Computed values

At the r2SCAN+rVV10 level, Eu-substituted polar orthorhombic ZrO2 with Eu on 12.5% of cation sites and 3.12% of the O sites vacant to compensate it (at zero stress, single quasirandom Zr28Eu4O62 supercell without domain walls, tensor axes: 1 long axis, 3 along P (P = 0 in fluorite)) (remark: a more distorted form of the stress-free polar phase is lower) shows an elastic stiffness coefficient C33, clamped-ion contribution of 411 GPa.